Calculated properties

* Pbca HfO2(010)/Ima2 Ca2Al2O5(010) stack: r²SCAN+rVV10 ideal work of separation 2.80 J/m², shortest distance across the interface 1.76 Å, interface dipole 0.994 eV
* Fm-3m Ni(100)/Pnma CaH2(100) stack: r²SCAN+rVV10 (remark: this method failed a lab check: work of separation) ideal work of separation 2.24 J/m²
* P-62m Pd2Si(10-10)/Pmmn Cu3Ge(001) stack: r²SCAN+rVV10 ideal work of separation 2.44 J/m², shortest distance across the interface 2.33 Å, contact potential across the interface 0.156 eV
* P42/mbc PdSe(001)/F-43m GaAs(100) stack, coincidence cell 2: r²SCAN+rVV10 ideal work of separation 1.25 J/m², shortest distance across the interface 2.36 Å, interface dipole 0.410 eV
* TiAl(101) on Ta2C(01−11) (anti-CdI2 structure): r²SCAN+rVV10 ideal work of separation 3.96 J/m², adhesion energy Wad (capped at twice the metal's surface energy) 3.96 J/m², θc 21.3 deg, vertical distance across the interface 2.21 Å
* Fm-3m LuS(100)/Pnma CaSnO3(001) stack: r²SCAN+rVV10 (remark: this method failed a lab check: work of separation) ideal work of separation 3.31 J/m²
* Pm-3m MgPd(110)/P6/mmm MgB2(10-11) stack: r²SCAN+rVV10 ideal work of separation 2.41 J/m², shortest distance across the interface 2.35 Å, contact potential across the interface 0.619 eV
* Fm-3m Ag(111)/P63/mcm Y5Si3(10-10) stack, coincidence cell 4: r²SCAN+rVV10 ideal work of separation 2.27 J/m², shortest distance across the interface 2.50 Å, contact potential across the interface 0.163 eV
* Fm-3m ThGe(100)/I4/m Nb4N5(001) stack: r²SCAN+rVV10 ideal work of separation 1.63 J/m², shortest distance across the interface 2.15 Å, contact potential across the interface 0.828 eV
* P21/m HfTe3(10-1) on R-3m SrCN2(01-12): r²SCAN+rVV10 (remark: this method failed a lab check: work of separation) ideal work of separation 0.497 J/m²
* P21/c Mg3P2O8(011)/P21 HfZrO4(102) [ferroelectric hafnia (210)] stack, coincidence cell 2: r²SCAN+rVV10 ideal work of separation 1.32 J/m², shortest distance across the interface 1.96 Å, interface dipole 0.177 eV
* P63/mmc Ta2AlC(0001)/P-3m1 Ta2C(0001) stack: r²SCAN+rVV10 ideal work of separation 6.95 J/m², shortest distance across the interface 3.01 Å, contact potential across the interface 0.0626 eV
* F-43m AlP(110) on P21/c NdSe2(100): r²SCAN+rVV10 ideal work of separation 0.482 J/m², shortest distance across the interface 2.30 Å, interface dipole -0.416 eV
* P2/c MgWO4(010)/P42/mnm ZnSb2O6(100) stack: r²SCAN+rVV10 ideal work of separation 0.787 J/m², shortest distance across the interface 2.02 Å, interface dipole -0.764 eV
* Pm-3m AuZn(110)/Fm-3m CaO(100) stack: r²SCAN+rVV10 (remark: this method failed a lab check: work of separation) ideal work of separation 0.795 J/m²
* R-3c GaF3(10-14)/Fm-3m CsF(110) stack: r²SCAN+rVV10 ideal work of separation 0.622 J/m², shortest distance across the interface 1.78 Å, interface dipole 2.24 eV
* Fm-3m Pt(100)/Pbcn MgTe2O5(110) stack: r²SCAN+rVV10 (remark: this method failed a lab check: work of separation) ideal work of separation 0.986 J/m²
* Pm-3m Ti3AlN(100)/Fm-3m MgO(100) stack: r²SCAN+rVV10 (remark: this method failed a lab check: work of separation) ideal work of separation 2.36 J/m²
* P-6m2 WC(10-10)/Pm-3m HfRu(100) stack: r²SCAN+rVV10 ideal work of separation 5.03 J/m², shortest distance across the interface 2.17 Å, contact potential across the interface 1.03 eV
* F-43m GaP(100)/I4/mmm Sr2TiO4(001) stack: r²SCAN+rVV10 ideal work of separation 1.23 J/m², shortest distance across the interface 1.90 Å, interface dipole 2.98 eV
* C2/m CuAl(10-1) on Im-3m W(110), fit 2: r²SCAN+rVV10 ideal work of separation 4.23 J/m², shortest distance across the interface 2.55 Å, contact potential across the interface -0.544 eV
* Rh(001)/CeO2(110): r²SCAN+rVV10 (remark: this method failed a lab check: a work of adhesion's change between two substrates) ideal work of separation 2.01 J/m², adhesion energy Wad (capped at twice the metal's surface energy) 2.01 J/m², θc 110 deg
* P21/c Co2Al9(001)/R-3m CuFeO2(01-12) stack: r²SCAN+rVV10 (remark: this method failed a lab check: work of separation) ideal work of separation 2.05 J/m²
* I-42d CuInS2(110)/Fd-3m Si(100) stack, coincidence cell 2: r²SCAN+rVV10 ideal work of separation 1.43 J/m², shortest distance across the interface 2.17 Å, interface dipole 0.113 eV